| Formula | Symmetry | System | Theory | Remark | Result |
|---|---|---|---|---|---|
| reaction SiH2OC(CH3)(CHC(CH3)(O))* → SiHOC(CH3)(CHC(CH3)(O))* + H* on Sc/Si-terminated ScSi(010) (axes c < a < b) | - | - | optB88-vdW//rev-vdW-DF2 | not checked against measurements; the program warned about an electronic state | reaction energy (each species adsorbed separately) -0.25 eV |
| o-HfO2 | Pca21 | Mo at an interstitial site | r2SCAN meta-GGA | the spin is unsure; a lower state may be missing | unpaired electrons (charge +6) 0.0; unpaired electrons (charge +5) 1; unpaired electrons (charge +4) 2; unpaired electrons (charge +3) 3; unpaired electrons (charge +2) 0.0; unpaired electrons (charge +1) 1 |
| clean (10-10) facet of wurtzite-structure ZnO | - | reaction Zn* + 2 HCl(g) + 2 PEt3(g) → Zn vacancy holding 2 H + ZnCl2(PEt3)2(g) at a top Zn atom (originally bonded to 3 O), in-plane supercell area: 1.34 nm2 | r2SCAN+rVV10 | not checked against measurements | overall reaction energy per atom removed -3.60 eV |
| the gas-phase ligand exchange RuF5 + AlH3 → RuHF4 + AlH2F | - | - | r2SCAN-D4//ωB97X-D3(BJ) | not checked against measurements | reaction enthalpy at 298 K -250.8 kJ/mol |
| formation of the CO⁺/Rh(NH3)⁻ ion pair in electron collisions with free Rh(CO)(NH3) molecules | - | - | r2SCAN-D4//ωB97X-D3(BJ) | not checked against measurements | thermochemical threshold energy at 0 K 16.48 eV |
| amorphous InGaZnO4 of low density (4.75 g/cm³) | - | O atom (bonded to 1 In, 2 Ga and 1 Zn; to 1 In and 2 Ga without the defect; 2.77 Å from the defect) at an O vacancy holding two H (charge +2; as one H on metal and a hydroxyl; the missing O was bonded to 2 In, 1 Ga and 1 Zn; nearest metals Zn at 2.0 Å, Ga at 2.1 Å, In at 2.6 Å, In at 2.7 Å and Ga at 3.3 Å) | r2SCAN meta-GGA | such values missed their lab check; a learned potential made the glass | quadrupole coupling C_Q of ¹⁷O 3.33 MHz; field-gradient asymmetry η 0.48 |
| amorphous TiO2 with 4.1×10¹⁴ OH/cm² | - | reaction O-H* + Mo(PhEt)2 → O-Mo(PhEt)(PhEt·H)* (Mo(PhEt)2 = bis(ethylbenzene)molybdenum), 1.46 nm² periodic slab model | r2SCAN+rVV10 | this method missed its lab check on barriers; a lower path may exist; a spin crossing wasn't calculated; a structure isn't fully relaxed; an electron probably moves on adsorption; its electronic state is in doubt; one patch of a glass that a learned potential made; the adsorbed molecule is an ion; the path was followed in a higher electronic state | activation barrier (from the adsorbed state) 1.55 eV |
| otherwise H-covered Si(001)-2×1 | - | reaction SiH3CH3(g) → SiH3* + CH3* (dissociative adsorption) at neighbouring atoms of two dimers in one row (bare Ge and bare Ge), 2.36 nm² cell | transition-state theory on RPBE//r2SCAN+rVV10 | r2SCAN+rVV10 missed its lab check on barriers | log10 of the rate of crossing the barrier in s⁻¹ (from the gas at 1 Torr, per free site, 400 °C) -9.0; log10 of the rate of crossing the barrier in s⁻¹ (from the gas at 1 Torr, per free site, 600 °C) -6.5; log10 of the rate of crossing the barrier in s⁻¹ (from the gas at 1 Torr, per free site, 800 °C) -4.9; log10 of the rate of crossing the barrier in s⁻¹ (from the gas at 1 Torr, per free site, 1000 °C) -3.8 |
| a shorted capacitor of wurtzite AlN (0001) between N-ended TiN(111) electrodes | - | 8 cation planes thick, rock-salt TiN strained to fit the film, abrupt single-domain model | RPBE on r2SCAN+rVV10 geometries | not checked against measurements; an electrode reconstructed; sensitive to the k-mesh | out-of-plane electric field in the film (negative if it opposes the polarization) 2.2 MV/cm |
| gas-phase SiCl2(NH2)2 fragmentation yielding SiCl2(NH2) and NH2 | - | - | B2GP-PLYP-D3(BJ)//ωB97X-D3(BJ) | not checked against measurements | bond dissociation energy at 0 K 4.69 eV |
| zinc-blende InP | F-43m | Hf on In's site, charge +1, no free-carrier scattering, 1e20 defects/cm³ | PBEsol (partly with r2SCAN force constants) + T-matrix and Boltzmann transport | the same calculation in r2SCAN missed its lab check on dopants that give free carriers | lattice thermal conductivity at 300 K (with only the defect's mass change) 29.7 W/(m K) |
| lanthanum-doped Hf0.5Zr0.5O2 in the polar Pca2_1 phase, La on 6.25% of cation sites with compensating V_O on 1.56% of O sites | - | (111) film with ε_xx = ε_yy = 0% in the film plane, one Hf15Zr15La2O63 SQS supercell, homogeneous reversal via space group Pbcm, O atoms traversing the cation planes | r2SCAN+rVV10 | not checked against measurements | switching barrier 137.3 meV per formula unit; energy of the reversed state relative to the start, with the dopants left in place 5.6 meV per formula unit; spontaneous polarization (half the charge switched along c) 65.4 μC/cm²; spontaneous polarization (normal to the film) 38.0 μC/cm² |
| Ru (0001), bare | - | reaction Ru(chd)(CO)3 → Ru(chd)(CO)2* + CO* (Ru(chd)(CO)3 = tricarbonyl(1,3-cyclohexadiene)ruthenium) at a full inhibitor layer of butylphosphonic acid (bound by BuPO3H2 → PC4H10O3* + ½ H2; 5.7 per nm²), A = 1.57 nm², P = 10 Pa | transition-state theory on optB88-vdW//r2SCAN+rVV10 | not checked against measurements; a surface atom is drawn up, over an unknown barrier; from a constrained structure, not a true saddle; other bonds change too; the reference layer relaxed to a lower form; the top may be a constrained point on the way into the layer; with estimated vibrations | Arrhenius activation energy of the reaction from the adsorbed state (250 °C) 5.97 eV; log10 of the rate constant of the reaction from the adsorbed state in s⁻¹ (250 °C) -47.3; log10 of the reaction probability per collision (250 °C) -59.2 |
| freestanding (-111)-oriented monoclinic ZrO2 (P21/c) thin film with a thickness of 5 cation layers | - | H2O adsorbed on both faces, 3 per 44 Å² on each | r2SCAN+rVV10 | not checked against measurements | mean bond length in cation layer 1 (counted from the surface, mean of both faces) 2.152 Å; mean bond length in cation layer 2 (counted from the surface, mean of both faces) 2.142 Å; mean bond length in cation layer 3 (counted from the surface, mean of both faces) 2.142 Å |
| amorphous InGaZnO_x (In/Ga/Zn molar ratio 10/1/1) | - | O atom (bonded to 4 In; to 3 In without the defect; 2.54 Å from the defect) at an O vacancy holding two H (charge 0; as two H on metals; the missing O was bonded to 3 In and 1 Zn; nearest metals In at 2.1 Å, In at 2.2 Å, Zn at 2.3 Å, In at 3.1 Å and In at 3.2 Å) | HSE06 on r2SCAN geometries | such values missed their lab check; a learned potential made the glass; the sign means little, as η is near 1 | quadrupole coupling C_Q of ¹⁷O 1.65 MHz |
| the reaction CH3CH* → CH3* + CH* on Al-terminated γ-TiAl(110) | - | - | optB88-vdW//rev-vdW-DF2 | not checked against measurements | reaction energy (each species adsorbed separately) -0.09 eV |
| hexagonal AlN | P63mc | B4 structure, stretched in the [2-1-10] direction, other stresses relaxed to a constant 2 GPa hydrostatic tension, stress and strain as increments from the hydrostatic state | r2SCAN meta-GGA | - | strain enthalpy (at 15% tensile strain) 189.4 meV/atom; strain enthalpy (at 17.5% tensile strain) 243.4 meV/atom; strain enthalpy (at 18.2% tensile strain) 257.9 meV/atom; strain enthalpy (at 18.8% tensile strain) 270.7 meV/atom |
| bare Mo(110) versus amorphous Si3N4 with 4.3 NH2 and 4.3 NH per nm² | - | initial uptake of tricarbonyl(cycloheptatriene)molybdenum with no inhibitor, precursor at 10 Pa | transition-state theory on optB88-vdW//r2SCAN+rVV10 (no better than guessing on published processes) | r2SCAN+rVV10 missed its lab check on sticking probabilities; first steps on ideal surfaces, not a film's selectivity; one patch of a glass that a learned potential made; the slab has a lower form; this approach missed its lab check on selectivity; uptake on Mo(110) may be too high | log10 of the uptake rate on Mo(110) over that on Si3N4 (150 °C) 12.3; log10 of the uptake rate on Mo(110) over that on Si3N4 (250 °C) 11.0; log10 of the uptake rate on Mo(110) over that on Si3N4 (350 °C) 10.1 |
| amorphous Al2O3 with 7.2×10¹⁴ OH/cm² | - | reaction [C6H6N]* + GaMe3 → Me* + [C6H6N]GaMe2 (GaMe3 = trimethylgallium) at a full inhibitor layer of aniline (bound by aniline + OH* → C6H6N* + H2O; 4.5 per nm²), less one molecule per cell,, 1.11 nm² periodic slab model | r2SCAN+rVV10 | not checked against measurements; an unconfirmed saddle; one patch of a glass that a learned potential made; the slab has a lower form | transition-state energy (relative to the separated reactants) 0.34 eV; activation barrier (from the adsorbed state) 1.28 eV |
| wet-etch step in which aqueous HF2⁻ and NH4⁺ together break the Mo-O bond of the MoO3 model MoO2(OH)-OMoO2OH | - | via initial addition of the incoming ligand to the metal, 1 M etchant as a preformed complex, 3 added explicit waters | PBE0-D3(BJ)/SMD//B3LYP-D4 | this method missed its lab check; in ωB97M-V/SMD it lies below a neighboring minimum, so is no barrier from that side; includes the metal's uptake of water; the metal may hold too few waters; forms with a further bridge, which can be much lower, were left out | Gibbs energy of the second transition state relative to the separated reactants (Mo-O breaks and 2 H transfers, 25 °C) 1.0 kJ/mol |
| reaction Mo(CO)6* → Mo(CO)5* + CO* on Si-terminated tetragonal MoSi2(112) precovered with 15.7 Si per nm² | - | periodic surface cell of 1.65 square nanometres | harmonic transition-state theory on RPBE//rev-vdW-DF2 | the barrier may be far too high, as the path may not begin at the reactant's lowest pose; the surface itself rearranges; the layer rearranges into a lower form than its reference; the search may have missed a lower arrangement of the layer; the layer is metastable; the barrier may be far too high, as the top wasn't joined to the reactant; no saddle, as the path falls straight to the products | log10 of the reaction probability per collision from the gas (300 °C) -8.6 |
| β-Si3N4(0001) surface terminated with 6.0 F and 6.0 NH per nm² | - | top Si atom (originally bonded to 3 N and 1 F) carrying 1 Cl (the surface has 1 F fewer), in-plane supercell area: 1.50 nm2 | r2SCAN+rVV10 | - | Bader charge of the Si atom 3.18 e; outward displacement of the Si atom 0.03 Å; length of the Si atom's shortest bond to the surface 1.69 Å; number of the Si atom's remaining bonds to the surface 3 |
| Pca2_1 Hf0.5Zr0.5O2(111) ferroelectric capacitor with Mo(111) electrodes under short-circuit boundary conditions | - | 6 cation planes thick, ordered alloy, bcc Mo strained to fit the film, abrupt single-domain model, polarization counted from cubic fluorite, at the interface that the polarization points toward | r2SCAN+rVV10 | not checked against measurements; the electrode is strained by up to 7.2% | areal density of contacts from the film's Zr to the electrode's Mo 15.5 per nm²; shortest length of contacts from the film's Zr to the electrode's Mo 3.12 Å; mean length of contacts from the film's Zr to the electrode's Mo 3.52 Å |
| amorphous InGaZnO_x (In/Ga/Zn molar ratio 2/1/1) | - | O atom (bonded to 2 In, 1 Ga and 1 Zn at 1.85 to 2.38 Å), defect-free, melt-quenched sample 1 | r2SCAN with semicore states | such values missed their lab check; a learned potential made the glass | quadrupole coupling C_Q of ¹⁷O 3.24 MHz |
| aqueous oxidation of the Si-Si bond of Si(OH)-Si at a corner of a ten-atom cage cut from silicon and capped with H, as on a (111) face (a cluster model of silicon) by HO2⁻ | - | 3 additional explicit water molecules, 1 M etchant, stepwise oxidation | ωB97M-V/SMD//B3LYP-D4 | this method missed its lab check | Gibbs energy of the reactant complex relative to the separated reactants (25 °C) -9.9 kJ/mol; Gibbs energy of the first transition state relative to the separated reactants (Si-O forms, 25 °C) 26.2 kJ/mol; Gibbs energy of the intermediate relative to the separated reactants (adduct, 25 °C) -0.5 kJ/mol; Gibbs energy of the second transition state relative to the separated reactants (Si-O forms, Si-Si breaks, O-O breaks and H transfer, 25 °C) 16.9 kJ/mol; Gibbs energy of the product complex relative to the separated reactants (25 °C) -511.9 kJ/mol |
| Ta4N5 | I4/m | Si on Ta's site, rich limits set by the pure elements or spontaneous vacancies, ignoring other compounds | optB86b-vdW on r2SCAN geometries | not checked against measurements | solution energy (Ta-rich, Si from bulk Si) 2.72 eV; solution energy (N-rich, Si from bulk Si) 0.16 eV |
| otherwise bromine-terminated Si(001) 2x1 surface | - | reaction SiH4(g) → SiH3* + H* (dissociative adsorption) at the two atoms of one dimer (bare Si and bare Si), 2.36 nm² simulation cell | transition-state theory on r2SCAN+rVV10 | this method missed its lab check on barriers | log10 of the rate of crossing the barrier in s⁻¹ (from the gas at 1 Torr, per free site, 400 °C) 4.6; log10 of the rate of crossing the barrier in s⁻¹ (from the gas at 1 Torr, per free site, 600 °C) 4.2; log10 of the rate of crossing the barrier in s⁻¹ (from the gas at 1 Torr, per free site, 800 °C) 4.0; log10 of the rate of crossing the barrier in s⁻¹ (from the gas at 1 Torr, per free site, 1000 °C) 3.9; log10 of the rate constant of crossing the barrier in s⁻¹ (from the adsorbed state, 400 °C) 10.8; log10 of the rate constant of crossing the barrier in s⁻¹ (from the adsorbed state, 600 °C) 11.2 |
| bare Cu(111) | - | C atom (in C5CrO5; bonded to O and Cr, and to Cu of the surface; one of 4 alike) of reacted Cr(CO)6 (split into C5CrO5 (on Cu) and CO (on Cu)), coverage 1.14 per nm² | r2SCAN ΔSCF on r2SCAN+rVV10 geometries | its lab check passed, but had no case like this; other products may be lower | core-level C 1s binding energy (from the Fermi level, calibrated to one measured line) 285.99 eV |
| interstitial H in amorphous In-Ga-Zn oxide (In:Ga:Zn = 2:2:1) | - | 168-atom sample no. 1 | r2SCAN + transition-state theory | a learned potential made the glass; the activation energy is too high, to judge by measurements | log10 of the defect's diffusivity in cm²/s (charge +1, at 100 °C) -18.4; log10 of the defect's diffusivity in cm²/s (charge +1, at 200 °C) -14.7; log10 of the defect's diffusivity in cm²/s (charge +1, at 300 °C) -12.3; log10 of the defect's diffusivity in cm²/s (charge +1, at 400 °C) -10.6 |
| an isolated pair of neutral Ca and Zr atoms | - | lowest electronic state found, relative to the separate atoms | scalar-relativistic r2SCAN | not checked against measurements | interaction energy (0.25 Å apart) 8556.0 eV; interaction energy (0.3 Å apart) 5643.7 eV; interaction energy (0.35 Å apart) 3931.0 eV; interaction energy (0.4 Å apart) 2715.8 eV; interaction energy (0.45 Å apart) 1932.6 eV; interaction energy (0.5 Å apart) 1422.0 eV |
| thermal AB-cycle ALD of Mo3Si (A = MoF5, B = SiH2I2) on Si-terminated Mo3Si(110) | - | doses: 10 Pa for 2 s then 100 Pa for 10 s, with 5 s purges | a mean-field microkinetic model on rev-vdW-DF2 (worse than guessing on published processes) | this model missed its lab check; growth from the precursor alone may be false; some by-products' volatility is assumed; saturation is unsure, as dense layers rebuild the surface; by-products leave only because the model's crowding weakens their binding; self-limited growth, off the film's composition; the outcome rests on a by-product's vapour pressure, which is very unsure | net Mo growth per cycle (100 °C) 0.33 atoms/nm²; net Si growth per cycle (100 °C) 0.66 atoms/nm² |
| the gas-phase reaction SbMe2(NHtBu) → SbMe2 + NHtBu | - | - | ωB97M-V//PBE0-D3(BJ) | not checked against measurements | bond dissociation enthalpy at 298 K 249.7 kJ/mol; Gibbs energy of reaction at 298 K and 1 bar 194 kJ/mol; Gibbs energy of reaction at 500 K and 1 bar 155 kJ/mol; Gibbs energy of reaction at 700 K and 1 bar 116 kJ/mol |